Relaxed structures from a DFT study of these cases:
- an O vacancy with added H near the interface of orthorhombic Hf0.5Zr0.5O2(100) on amorphous Al2O3
- an O vacancy near the interface of orthorhombic Hf0.5Zr0.5O2(100) on amorphous Al2O3

They can include metastable forms and reference structures, such as a clean host or a free molecule. Learned potentials proposed many of the starting structures, and made any amorphous part.

A periodic cell (Al54HHf25O180Zr25, charge +3), relaxed in r2SCAN:
285
Lattice="11.3069 0 0 0.0483 11.343 0 0 0 24.4208" pbc="T T T"
O 6.205 1.581 0.096
O 7.104 3.961 0.069
O 3.622 8.186 0.102
O 7.489 8.723 0.116
O 4.49 10.77 0.087
O 1.394 3.408 0.177
O 4.688 4.478 0.217
O 8.615 6.133 0.15
O 10.071 10.097 0.369
O 8.95 2.174 0.46
O 11.122 6.456 0.515
O 1.804 10.986 0.529
Zr 6.427 11.075 0.916
Zr 4.138 6.384 1.034
Zr 1.91 1.642 1.136
Zr 8.865 4.268 1.134
Zr 11.092 8.335 1.21
Hf 5.541 3.035 1.445
Hf 1.071 5.071 1.405
Hf 3.244 9.732 1.445
Hf 9.867 0.626 1.528
Hf 7.536 7.225 1.486
O 3.786 1.814 1.816
O 8.169 10.95 1.968
O 10.645 4.035 2.07
O 1.541 8.595 2.058
O 5.92 6.18 2.225
O 9.435 7.929 2.408
O 0.404 1.141 2.495
O 2.79 5.64 2.519
O 5.08 10.213 2.47
O 7.307 3.414 2.563
O 6.069 1.212 2.698
O 3.859 8 2.728
O 1.627 3.393 2.785
O 8.366 5.678 2.789
O 10.58 10.271 2.84
O 0.367 6.401 3.105
O 7.089 8.544 3.109
O 2.639 10.942 3.122
O 9.386 1.764 3.208
O 4.875 3.938 3.214
Zr 4.346 0.649 3.692
Zr 8.797 9.671 3.676
Zr 11.136 2.9 3.764
Zr 6.585 5.132 3.84
Zr 2.105 7.433 3.764
Hf 7.549 1.851 4.049
Hf 3.066 4.09 4.087
Hf 9.871 6.385 4.051
Hf 5.317 8.664 4.065
Hf 0.798 10.907 4.072
O 3.171 2.026 4.637
O 0.937 8.871 4.643
O 7.707 11.122 4.627
O 10 4.354 4.672
O 5.441 6.624 4.699
O 0.148 1.284 5.135
O 2.408 5.826 5.116
O 9.209 8.107 5.085
O 4.683 10.398 5.129
O 6.934 3.539 5.186
O 5.787 1.315 5.363
O 1.294 3.559 5.405
O 8.078 5.847 5.387
O 3.539 8.138 5.381
O 10.348 10.389 5.416
O 8.845 2.039 5.827
O 4.338 4.299 5.844
O 11.122 6.583 5.818
O 6.611 8.86 5.819
O 2.08 11.086 5.848
Zr 1.954 1.792 6.379
Zr 8.738 4.094 6.387
Zr 4.219 6.372 6.372
Zr 11.004 8.647 6.359
Zr 6.501 10.914 6.356
Hf 9.992 0.635 6.691
Hf 5.49 2.882 6.712
Hf 0.961 5.155 6.685
Hf 7.758 7.438 6.687
Hf 3.269 9.713 6.718
O 3.782 1.725 7.325
O 10.568 4.023 7.338
O 6.068 6.29 7.275
O 1.539 8.598 7.302
O 8.32 10.838 7.301
O 2.713 5.678 7.691
O 0.454 1.122 7.754
O 7.243 3.423 7.763
O 9.514 7.965 7.75
O 5.051 10.209 7.819
O 6.15 1.158 8.025
O 1.61 3.391 8.039
O 8.446 5.673 8.006
O 3.925 7.957 8.007
O 10.663 10.211 8.018
O 9.395 1.789 8.489
O 4.891 4.006 8.496
O 0.383 6.301 8.477
O 7.167 8.524 8.501
O 2.693 10.8 8.531
Zr 4.399 0.586 9.03
Zr 11.104 2.886 9.025
Zr 6.588 5.189 8.988
Zr 2.124 7.41 8.95
Zr 8.851 9.757 9.015
Hf 3.083 3.989 9.319
Hf 9.886 6.405 9.293
Hf 0.821 10.836 9.276
Hf 7.578 1.894 9.371
Hf 5.369 8.587 9.392
O 5.381 6.568 9.926
O 0.91 8.801 9.939
O 3.209 1.98 9.955
O 7.724 11.195 9.969
O 10.145 4.423 10.097
O 2.469 5.734 10.194
O 0.168 1.201 10.319
O 7.027 3.631 10.339
O 9.317 8.155 10.373
O 8.075 5.926 10.544
O 4.755 10.325 10.565
O 5.751 1.376 10.718
O 1.303 3.487 10.715
O 3.472 8.082 10.666
O 10.337 10.441 10.651
O 8.885 2.094 11.145
O 6.796 8.873 11.111
O 2.075 10.907 11.226
O 4.367 4.251 11.282
O 10.976 6.655 11.294
Zr 1.89 1.572 11.516
Zr 3.903 6.24 11.588
Zr 11.08 8.751 11.616
Zr 8.576 4.177 11.653
Zr 6.569 10.889 11.686
Hf 8.003 7.458 11.819
Hf 0.613 4.987 11.884
Hf 10.031 0.725 12.048
Hf 3.378 9.563 12.1
Hf 5.294 2.7 12.262
O 5.993 6.883 12.452
O 2.14 5.988 12.64
O 8.471 10.812 12.654
O 3.395 1.952 12.798
O 10.322 4.112 12.767
O 1.447 8.613 12.826
O 0.397 1.64 12.917
H 6.28 6.037 12.852
O 7.087 3.364 12.993
O 8.158 5.808 13.136
O 6.035 0.839 13.217
O 9.359 8.218 13.261
O 5.274 9.594 13.263
O 10.942 10.351 13.289
O 3.718 7.598 13.378
O 1.304 3.904 13.84
O 9.456 1.903 13.906
Al 5.367 7.782 13.949
O 2.919 10.433 13.903
Al 10.968 2.938 14.002
Al 9.282 9.934 14.035
O 4.382 3.8 14.124
Al 2 7.132 14.061
Al 2.832 2.938 14.174
Al 1.229 9.919 14.262
Al 7.97 2.697 14.361
O 0.215 6.409 14.524
Al 6.496 0.24 14.821
Al 7.651 5.67 14.849
O 5.874 6.066 14.753
Al 10.091 7.405 14.821
Al 4.249 9.976 15.049
Al 4.399 5.144 15.225
O 7.927 10.441 15.167
O 2.701 5.79 15.255
O 1.662 8.424 15.307
O 8.158 4.096 15.43
Al 0.94 4.964 15.425
O 7.087 1.726 15.455
O 5.356 8.506 15.52
O 10.21 9.074 15.464
O 2.225 2.227 15.563
O 10.823 3.823 15.63
O 8.789 6.688 15.735
O 0.836 11.008 15.663
O 5.154 11.295 15.811
Al 1.631 0.988 16.544
O 3.291 9.931 16.542
Al 9.403 3.9 16.735
Al 11.126 10.001 16.686
Al 8.265 10.238 16.933
O 4.391 4.872 16.961
Al 2.279 8.621 16.981
Al 6.116 8.117 17.091
Al 7.337 1.93 17.168
O 1.18 5.234 17.236
O 9.078 2.262 17.348
O 6.634 6.406 17.406
O 7.847 8.603 17.372
O 9.838 10.862 17.448
Al 4.365 11.022 17.512
Al 2.913 5.634 17.596
O 7.298 0.221 17.684
Al 8.553 6.878 17.735
O 2.809 0.682 17.83
O 0.435 1.356 17.799
O 6.439 3.207 17.768
O 3.159 7.354 17.771
Al 5.909 4.817 17.908
O 0.819 9.186 17.868
O 9.047 5.081 17.983
O 5.341 9.42 17.955
O 10.349 7.191 18.229
Al 10.077 1.121 18.345
Al 0.201 5.87 18.59
O 5.092 0.338 18.988
Al 1.653 1.101 19.184
Al 0.074 8.342 19.324
Al 6.913 0.109 19.417
O 3.139 5.349 19.367
O 1.242 6.997 19.469
Al 5.029 9.212 19.648
O 5.869 4.904 19.666
O 7.998 6.798 19.697
O 10.228 2.171 19.817
O 1.702 2.86 19.751
O 10.871 4.772 19.805
Al 3.081 7.249 19.813
O 8.867 0.219 19.88
O 5.028 7.468 19.862
O 3.249 9.196 19.865
Al 9.064 5.138 19.986
O 0.541 11.192 19.986
O 9.841 8.907 20.138
O 6.859 1.626 20.327
O 8.117 3.721 20.315
Al 3.08 3.872 20.287
Al 6.323 6.426 20.339
O 6.459 10.037 20.341
Al 4.454 1.077 20.441
O 4.476 2.828 20.353
Al 0.121 3.241 20.436
O 2.779 0.542 20.493
Al 6.288 3.365 20.516
Al 8.628 2.013 20.63
Al 10.27 10.594 20.658
Al 2.068 10.246 20.75
O 0.839 8.938 20.973
Al 8.914 7.712 21.15
O 9.31 6.008 21.579
O 3.045 7.18 21.804
O 5.017 0.301 21.956
O 2.539 4.302 21.961
O 7.742 8.712 22.041
O 0.243 2.782 22.139
O 6.422 6.242 22.075
Al 6.337 10.31 22.094
O 6.258 3.496 22.309
O 8.76 2.058 22.392
O 0.467 6.358 22.438
Al 0.278 8.117 22.413
O 2.782 10.116 22.423
O 10.286 10.587 22.404
O 5.296 8.904 22.522
Al 2.128 5.91 22.644
Al 3.594 8.571 22.798
Al 1.814 2.991 22.936
O 9.872 8.004 22.907
Al 3.659 0.152 23.102
Al 6.578 7.782 23.099
Al 10.06 6.011 23.295
O 2.747 1.606 23.404
Al 7.336 2.471 23.429
Al 10.202 2.477 23.406
Al 6.056 4.968 23.405
Al 8.848 9.598 23.401
O 7.448 10.894 23.367
O 10.033 4.231 23.776
O 0.819 8.951 23.829
Al 0.25 10.693 23.811
O 11.148 1.11 24.236
O 5.919 6.686 24.327
O 2.408 5.845 24.374

A periodic cell (Al54HHf25O180Zr25, charge +3), relaxed in HSE06:
285
Lattice="11.3069 0 0 0.0483 11.343 0 0 0 24.4208" pbc="T T T"
O 6.205 1.568 0.103
O 7.105 3.945 0.076
O 3.623 8.159 0.111
O 7.53 8.662 0.093
O 4.484 10.753 0.077
O 1.407 3.369 0.187
O 4.696 4.473 0.223
O 8.632 6.092 0.178
O 10.067 10.066 0.382
O 8.931 2.164 0.451
O 11.136 6.448 0.517
O 1.793 10.974 0.523
Zr 6.404 11.08 0.916
Zr 4.142 6.363 1.036
Zr 1.905 1.605 1.135
Zr 8.858 4.245 1.144
Zr 11.089 8.309 1.215
Hf 1.075 5.048 1.406
Hf 3.233 9.72 1.444
Hf 9.852 0.611 1.537
Hf 5.531 3.024 1.454
Hf 7.541 7.207 1.491
O 3.77 1.813 1.819
O 8.142 10.947 1.96
O 10.637 4.043 2.073
O 1.515 8.613 2.076
O 5.902 6.209 2.242
O 9.435 7.926 2.421
O 0.393 1.147 2.491
O 2.78 5.651 2.522
O 5.063 10.219 2.461
O 7.287 3.42 2.568
O 6.045 1.215 2.707
O 3.828 8.012 2.744
O 1.607 3.407 2.797
O 8.346 5.673 2.797
O 10.537 10.297 2.866
O 0.362 6.417 3.105
O 7.08 8.553 3.098
O 2.626 10.962 3.103
O 9.373 1.785 3.191
O 4.863 3.958 3.207
Zr 4.321 0.649 3.693
Zr 8.765 9.669 3.676
Zr 11.12 2.903 3.758
Zr 6.563 5.14 3.839
Zr 2.084 7.438 3.77
Hf 7.537 1.857 4.051
Hf 3.053 4.1 4.094
Hf 9.86 6.392 4.056
Hf 5.303 8.664 4.066
Hf 0.783 10.91 4.078
O 3.171 2.042 4.636
O 7.72 11.133 4.637
O 9.992 4.362 4.663
O 5.437 6.632 4.718
O 0.944 8.879 4.666
O 0.136 1.299 5.122
O 2.396 5.844 5.132
O 9.2 8.125 5.091
O 4.673 10.406 5.114
O 6.919 3.554 5.179
O 5.788 1.318 5.366
O 1.289 3.572 5.41
O 8.069 5.857 5.386
O 3.541 8.138 5.403
O 10.367 10.392 5.443
O 8.835 2.064 5.812
O 4.33 4.334 5.838
O 11.108 6.604 5.82
O 6.608 8.886 5.806
O 2.077 11.116 5.828
Zr 1.923 1.806 6.369
Zr 8.728 4.107 6.366
Zr 4.211 6.382 6.384
Zr 10.986 8.655 6.375
Zr 6.492 10.92 6.353
Hf 9.96 0.642 6.695
Hf 5.471 2.899 6.703
Hf 0.95 5.175 6.693
Hf 7.745 7.455 6.692
Hf 3.237 9.726 6.718
O 3.751 1.778 7.298
O 10.546 4.059 7.302
O 6.046 6.33 7.286
O 1.509 8.622 7.33
O 8.291 10.864 7.321
O 0.423 1.15 7.736
O 7.227 3.457 7.75
O 2.704 5.706 7.732
O 9.498 7.988 7.768
O 5.022 10.244 7.793
O 6.113 1.197 8.025
O 1.56 3.437 8.047
O 8.419 5.714 7.995
O 10.62 10.233 8.043
O 3.88 7.99 8.055
O 9.371 1.831 8.463
O 4.876 4.052 8.482
O 0.372 6.337 8.487
O 7.154 8.58 8.483
O 2.662 10.858 8.489
Zr 4.348 0.648 8.995
Zr 11.038 2.945 9.01
Zr 6.611 5.178 8.963
Zr 2.089 7.44 8.99
Zr 8.819 9.764 9.048
Hf 3.05 4.057 9.3
Hf 9.861 6.421 9.311
Hf 0.791 10.898 9.265
Hf 7.562 1.922 9.368
Hf 5.354 8.67 9.379
O 3.159 2.044 9.901
O 5.455 6.618 9.911
O 9.994 4.423 9.971
O 0.939 8.864 9.976
O 7.728 11.242 9.977
O 0.129 1.277 10.297
O 7.024 3.657 10.343
O 2.467 5.793 10.28
O 9.29 8.144 10.433
O 4.721 10.41 10.477
O 8.048 5.946 10.569
O 5.716 1.412 10.7
O 1.287 3.606 10.747
O 3.542 8.13 10.749
O 10.335 10.46 10.661
O 8.872 2.134 11.13
O 6.769 8.969 11.074
O 2.054 11.037 11.132
O 4.372 4.272 11.225
O 11.121 6.681 11.269
Zr 1.843 1.694 11.471
Zr 4.156 6.257 11.504
Zr 11.048 8.751 11.609
Zr 8.622 4.209 11.663
Zr 6.501 10.954 11.669
Hf 7.811 7.43 11.867
Hf 9.995 0.759 12.037
Hf 0.91 5.181 11.988
Hf 3.309 9.733 12.018
Hf 5.324 2.75 12.239
O 5.795 7.07 12.541
O 10.46 4.24 12.63
O 3.39 1.979 12.717
O 8.427 10.862 12.682
O 2.526 6.194 12.794
O 1.455 8.649 12.845
O 0.378 1.678 12.897
O 7.09 3.449 12.984
O 5.102 9.967 13.144
O 6.132 0.989 13.195
O 8.154 5.837 13.156
O 9.309 8.212 13.236
O 10.884 10.354 13.278
O 9.437 2.03 13.808
O 1.389 3.961 13.805
O 2.717 10.63 13.806
Al 10.962 3.041 13.888
Al 9.242 9.911 13.995
Al 2.836 2.872 14.146
O 4.389 3.704 14.157
Al 2.071 7.274 14.201
Al 5.365 7.504 14.152
O 3.749 8.12 14.224
Al 1.131 9.976 14.234
Al 7.916 2.69 14.331
O 0.27 6.414 14.455
Al 6.446 0.251 14.764
Al 7.64 5.631 14.842
Al 10.084 7.382 14.774
Al 4.055 9.986 14.787
O 5.814 5.931 14.887
H 6.885 9.157 15.194
O 7.849 10.365 15.168
Al 4.361 4.994 15.299
O 8.147 4.06 15.434
Al 0.969 4.972 15.425
O 2.712 5.768 15.371
O 6.243 8.415 15.372
O 1.414 8.499 15.395
O 7.128 1.665 15.461
O 10.837 3.852 15.545
O 10.107 9.067 15.461
O 2.212 2.228 15.555
O 8.831 6.623 15.734
O 0.779 11.026 15.667
O 5.107 11.176 15.689
O 3.357 9.777 16.418
Al 1.608 0.982 16.518
Al 9.441 3.872 16.689
Al 11.16 9.906 16.656
Al 8.357 10.204 16.945
O 4.395 4.788 17.032
Al 2.263 8.593 16.994
Al 7.399 1.891 17.166
Al 6.339 8.033 17.175
O 9.137 2.23 17.315
O 1.162 5.178 17.254
O 6.722 6.329 17.444
O 9.911 10.84 17.441
Al 4.375 10.912 17.398
O 8.001 8.572 17.478
Al 2.9 5.59 17.595
O 7.35 0.172 17.671
O 2.804 0.55 17.753
O 0.479 1.382 17.812
O 6.49 3.159 17.762
Al 8.666 6.796 17.756
O 3.13 7.309 17.768
Al 5.938 4.755 17.932
O 0.838 9.173 17.91
O 5.377 9.293 17.854
O 9.154 5.022 17.981
O 10.405 7.15 18.247
Al 10.13 1.098 18.329
Al 0.214 5.805 18.626
O 5.098 0.207 18.917
Al 1.691 1.037 19.159
Al 0.108 8.296 19.348
Al 6.945 0.041 19.398
O 3.143 5.301 19.373
O 1.258 6.942 19.499
Al 5.039 9.172 19.576
O 5.887 4.854 19.684
O 8.046 6.719 19.714
O 10.231 2.111 19.822
O 1.73 2.789 19.769
Al 3.096 7.196 19.811
O 5.066 7.428 19.83
O 3.269 9.139 19.827
O 8.867 0.158 19.898
O 10.896 4.713 19.853
Al 9.093 5.074 20.034
O 0.563 11.157 19.986
O 9.876 8.852 20.16
O 6.848 1.566 20.295
O 4.493 2.762 20.33
O 8.127 3.659 20.315
Al 3.099 3.819 20.292
Al 6.351 6.382 20.344
O 6.46 9.975 20.312
O 2.828 0.47 20.436
Al 4.503 1.003 20.381
Al 0.142 3.165 20.442
Al 6.298 3.313 20.531
Al 8.629 1.946 20.631
Al 2.101 10.195 20.733
Al 10.295 10.547 20.662
O 0.867 8.906 20.985
Al 8.943 7.663 21.173
O 9.325 5.958 21.613
O 3.074 7.14 21.805
O 5.033 0.247 21.922
O 2.547 4.262 21.962
O 7.754 8.678 22.025
O 6.439 6.208 22.08
Al 6.348 10.25 22.077
O 0.248 2.74 22.151
O 6.269 3.461 22.318
O 8.759 2.024 22.393
Al 0.287 8.097 22.426
O 2.81 10.074 22.405
O 10.294 10.547 22.409
O 0.485 6.342 22.452
O 5.316 8.857 22.535
Al 2.143 5.878 22.642
Al 3.617 8.533 22.802
Al 1.819 2.957 22.942
O 9.879 7.97 22.909
Al 3.675 0.122 23.073
Al 6.602 7.744 23.102
Al 10.079 5.981 23.318
O 2.747 1.565 23.393
Al 10.199 2.454 23.41
Al 6.063 4.943 23.411
Al 8.847 9.562 23.405
O 7.429 10.843 23.376
Al 7.355 2.453 23.452
O 10.045 4.203 23.797
O 0.812 8.933 23.845
Al 0.234 10.668 23.823
O 11.126 1.084 24.248
O 5.928 6.657 24.331
O 2.422 5.81 24.374

A periodic cell (Al54HHf25O180Zr25, charge +3), relaxed in HSE06:
285
Lattice="11.3069 0 0 0.0483 11.343 0 0 0 24.4208" pbc="T T T"
O 6.21 1.581 0.1
O 7.106 3.957 0.073
O 3.622 8.17 0.109
O 7.52 8.68 0.098
O 4.489 10.764 0.088
O 1.393 3.385 0.188
O 4.697 4.484 0.224
O 8.626 6.105 0.166
O 10.069 10.076 0.381
O 8.952 2.177 0.462
O 11.132 6.459 0.517
O 1.801 10.983 0.525
Zr 6.412 11.09 0.924
Zr 4.142 6.372 1.038
Zr 1.907 1.623 1.136
Zr 8.865 4.252 1.138
Zr 11.093 8.32 1.216
Hf 1.07 5.061 1.408
Hf 3.238 9.724 1.447
Hf 9.862 0.615 1.535
Hf 5.536 3.031 1.45
Hf 7.544 7.212 1.488
O 3.773 1.814 1.823
O 8.153 10.953 1.966
O 10.638 4.049 2.082
O 1.524 8.61 2.075
O 5.913 6.198 2.235
O 9.439 7.925 2.414
O 0.402 1.141 2.491
O 2.785 5.645 2.517
O 5.072 10.216 2.466
O 7.297 3.414 2.559
O 6.052 1.211 2.699
O 3.841 8.003 2.735
O 1.614 3.397 2.791
O 8.355 5.672 2.795
O 10.552 10.286 2.861
O 0.37 6.413 3.104
O 7.089 8.551 3.095
O 2.637 10.951 3.115
O 9.387 1.778 3.196
O 4.873 3.954 3.207
Zr 4.335 0.638 3.693
Zr 8.782 9.656 3.675
Zr 11.132 2.892 3.759
Zr 6.577 5.127 3.836
Zr 2.097 7.429 3.765
Hf 7.548 1.843 4.045
Hf 3.061 4.088 4.087
Hf 9.872 6.373 4.057
Hf 5.314 8.652 4.063
Hf 0.794 10.894 4.079
O 3.19 2.03 4.643
O 7.728 11.117 4.635
O 10.012 4.347 4.676
O 5.455 6.622 4.713
O 0.954 8.865 4.664
O 0.151 1.281 5.124
O 2.41 5.829 5.117
O 9.211 8.103 5.083
O 4.687 10.39 5.119
O 6.932 3.533 5.164
O 5.797 1.298 5.358
O 1.302 3.553 5.406
O 8.087 5.829 5.394
O 3.547 8.126 5.389
O 10.374 10.37 5.437
O 8.852 2.042 5.809
O 4.34 4.314 5.834
O 11.128 6.587 5.82
O 6.623 8.865 5.802
O 2.092 11.096 5.839
Zr 6.5 10.897 6.346
Zr 1.948 1.788 6.37
Zr 8.739 4.076 6.377
Zr 4.218 6.367 6.372
Zr 11.003 8.633 6.374
Hf 9.981 0.62 6.689
Hf 5.475 2.876 6.691
Hf 0.96 5.152 6.689
Hf 7.754 7.428 6.685
Hf 3.253 9.703 6.721
O 3.765 1.737 7.324
O 10.564 4.035 7.328
O 6.057 6.296 7.28
O 1.524 8.612 7.333
O 8.302 10.851 7.317
O 0.45 1.119 7.737
O 7.228 3.418 7.715
O 2.712 5.686 7.698
O 9.511 7.952 7.75
O 5.039 10.211 7.808
O 6.118 1.154 8.008
O 1.609 3.398 8.036
O 8.422 5.672 8.026
O 3.909 7.956 8.02
O 10.63 10.206 8.039
O 9.402 1.808 8.45
O 4.892 4.019 8.481
O 0.389 6.3 8.493
O 7.162 8.537 8.463
O 2.689 10.816 8.524
Zr 4.374 0.595 9.02
Zr 11.112 2.876 8.994
Zr 6.582 5.177 8.973
Zr 2.132 7.389 8.98
Zr 8.821 9.728 9.033
Hf 7.575 1.859 9.302
Hf 3.089 4.012 9.325
Hf 9.881 6.384 9.309
Hf 0.814 10.813 9.274
Hf 5.367 8.611 9.379
O 5.441 6.585 9.93
O 3.213 1.993 9.958
O 10.118 4.383 10.045
O 0.932 8.799 9.966
O 7.739 11.213 9.958
O 2.527 5.749 10.224
O 0.17 1.194 10.298
O 7.066 3.598 10.256
O 9.304 8.121 10.38
O 4.756 10.345 10.542
O 8.085 5.877 10.621
O 5.747 1.385 10.714
O 1.301 3.499 10.697
O 3.527 8.077 10.682
O 10.342 10.417 10.66
O 6.86 8.958 11.017
O 8.908 2.067 11.087
O 2.083 10.93 11.22
O 4.406 4.267 11.273
O 11.033 6.647 11.269
Zr 1.88 1.579 11.491
Zr 8.593 4.043 11.554
Zr 4.07 6.277 11.624
Zr 11.061 8.722 11.608
Zr 6.552 10.923 11.667
Hf 7.876 7.45 11.828
Hf 0.724 5.029 11.88
Hf 10.039 0.699 12.042
Hf 3.385 9.57 12.103
Hf 5.271 2.708 12.277
O 6.021 6.987 12.464
O 10.324 4.238 12.746
O 2.245 5.997 12.654
O 8.46 10.844 12.658
O 3.36 1.969 12.788
O 1.425 8.611 12.827
O 0.373 1.683 12.883
O 7.089 3.392 12.947
O 6.053 0.877 13.212
O 5.256 9.676 13.226
O 8.295 5.777 13.311
O 9.307 8.21 13.266
O 10.924 10.352 13.285
H 9.235 5.525 13.422
O 3.725 7.662 13.416
O 9.43 1.999 13.836
O 1.295 3.93 13.823
Al 5.401 7.745 13.926
O 2.902 10.432 13.899
Al 10.947 2.998 13.952
Al 9.26 9.933 14.02
O 4.36 3.78 14.14
Al 2.02 7.152 14.053
Al 2.804 2.937 14.173
Al 7.937 2.743 14.345
Al 1.223 9.91 14.26
O 0.192 6.423 14.505
Al 6.504 0.249 14.806
O 5.82 6.061 14.786
Al 10.092 7.445 14.851
Al 7.545 5.712 15.043
Al 4.279 9.972 14.998
Al 4.365 5.133 15.229
O 7.932 10.451 15.168
O 2.677 5.792 15.265
O 1.63 8.418 15.311
O 7.11 1.729 15.444
Al 0.927 4.987 15.421
O 8.12 4.112 15.466
O 5.46 8.542 15.467
O 10.2 9.103 15.465
O 2.182 2.251 15.566
O 10.798 3.855 15.597
O 0.841 11.006 15.659
O 8.812 6.703 15.776
O 5.157 11.301 15.79
Al 1.624 0.991 16.538
O 3.329 9.887 16.504
Al 9.404 3.901 16.736
Al 11.137 10.009 16.69
Al 8.276 10.24 16.927
O 4.375 4.869 16.968
Al 2.284 8.614 16.97
Al 6.148 8.121 17.056
Al 7.35 1.931 17.159
O 1.164 5.23 17.238
O 9.09 2.264 17.349
O 6.67 6.376 17.331
O 7.864 8.603 17.384
O 9.845 10.86 17.453
Al 4.373 11 17.483
Al 2.896 5.627 17.605
O 7.312 0.224 17.682
O 6.445 3.206 17.749
O 2.804 0.645 17.807
O 0.437 1.337 17.807
Al 8.583 6.881 17.761
O 3.147 7.343 17.772
Al 5.901 4.807 17.9
O 0.826 9.18 17.864
O 5.353 9.396 17.941
O 9.079 5.08 17.992
O 10.361 7.19 18.248
Al 10.076 1.113 18.352
Al 0.199 5.859 18.604
O 5.091 0.324 18.966
Al 1.659 1.072 19.179
Al 0.09 8.337 19.331
Al 6.908 0.101 19.409
O 3.133 5.331 19.372
O 1.247 6.985 19.475
Al 5.034 9.192 19.634
O 5.881 4.898 19.655
O 8.001 6.783 19.69
O 10.226 2.157 19.824
O 1.706 2.83 19.758
O 10.881 4.753 19.816
Al 3.082 7.236 19.815
O 8.869 0.21 19.887
O 5.038 7.449 19.851
O 3.259 9.173 19.867
Al 9.073 5.121 19.991
O 0.548 11.173 19.996
O 9.855 8.895 20.147
O 6.855 1.618 20.321
O 8.118 3.708 20.315
Al 3.077 3.853 20.293
Al 6.331 6.414 20.347
O 6.446 10.035 20.34
Al 4.464 1.059 20.43
O 4.478 2.815 20.355
Al 0.127 3.218 20.442
O 2.792 0.514 20.476
Al 6.29 3.358 20.52
Al 8.625 1.999 20.634
Al 10.274 10.581 20.666
Al 2.08 10.225 20.753
O 0.849 8.924 20.981
Al 8.925 7.702 21.157
O 9.314 5.998 21.577
O 3.052 7.163 21.809
O 5.013 0.289 21.953
O 2.527 4.285 21.963
O 7.744 8.704 22.029
O 0.239 2.767 22.146
O 6.431 6.233 22.079
Al 6.33 10.295 22.098
O 6.262 3.496 22.312
O 8.754 2.052 22.397
O 0.47 6.354 22.447
Al 0.276 8.11 22.42
O 2.791 10.097 22.424
O 10.281 10.566 22.411
O 5.302 8.885 22.529
Al 2.129 5.898 22.649
Al 3.603 8.554 22.803
Al 1.807 2.977 22.944
O 9.868 7.987 22.903
Al 3.656 0.14 23.101
Al 6.591 7.771 23.101
Al 10.064 6 23.301
O 2.74 1.591 23.407
Al 7.337 2.476 23.434
Al 10.197 2.47 23.413
Al 6.063 4.966 23.414
Al 8.841 9.578 23.406
O 7.428 10.865 23.387
O 10.038 4.223 23.786
O 0.808 8.942 23.84
Al 0.237 10.678 23.82
O 11.134 1.094 24.241
O 5.923 6.676 24.33
O 2.418 5.825 24.377
